Simulation summary

rVV10 gives a sheet of LaAuSTe in R-3m (1 layer) a work function of 5.02 eV.
rMS-RPBEl gives a PbRhZrLi(110) slab in #216 (13.7 Å thin film) a work function of 3.00 eV.
r²SCAN+SOC predicts that a GaRh<sub>6</sub>Sc<sub>5</sub>(001) slab in #71 (6.7 Å thin film) has a work function of 4.20 eV.
r2SCAN gives a VTiC(110) slab in #122 (9.7 Å thin film) (remark: doubtful: the cells may be in different spin or electronic states, so their differences needn't come from the stated change) a work function of 3.05 eV.